First-principles data

The reaction O-TiBr3* + H2O → O-TiBr2(OH)* + HBr (co-reactant's ligand exchange; following O-H* + TiBr4 → O-TiBr3* + HBr; the grafted Ti is bonded to one O of the surface) on (101) surface of α-cristobalite SiO2 with 4.9 Q³ silanols per nm² (simulation box cross-sectional area: 1.63 nm2) was studied in r2SCAN+rVV10, where its d(Ti–O) of the new bond in the product equals 1.77 Å and its d(H–O) of the new bond in the product equals 0.97 Å.